{"compound": "V_As+F near the interface of Al₂O₃ and As-terminated In₀.₅Ga₀.₅As(001)", "system": "1.1 Å into the In0.5Ga0.5As from interface 1, the upper As-terminated (001) face of In0.5Ga0.5As against Al2O3", "method": "HSE06", "remark": "one site in one model; one charge is only metastable; this method missed its lab check", "defect transition level (+2/+1) above EV of In₀.₅Ga₀.₅As [eV]": 0.73}
{"compound": "V_P + F near the interface of In₀.₅Ga₀.₅As strained to the in-plane lattice of InP(001)", "system": "2.3 Å into the InP from interface 1", "method": "TASK", "remark": "one site in one model; includes a wider rearrangement of the stack; the same calculation in HSE06 missed its lab check", "defect transition level (+2/0) above EV of In₀.₅Ga₀.₅As [eV]": 0.19}